When tetragonal Ag1 Bi2 Sb1 Te4 in I4/mmm is calculated with r2SCAN+D3(BJ)-ATM (remark: doubtful: the cell and its end members may not have kept one structure), the energy of mixing from AgSb3Te4 and AgBi3Te4 in the I4/mmm structure is 7.471 meV/atom.
When AgBiSb2Te4 in I4/mmm is calculated with OFR2 (remark: doubtful: it includes the strain energy of another functional's geometry), the energy of mixing from AgSb3Te4 and AgBi3Te4 in the I4/mmm structure is -1.355 meV/atom.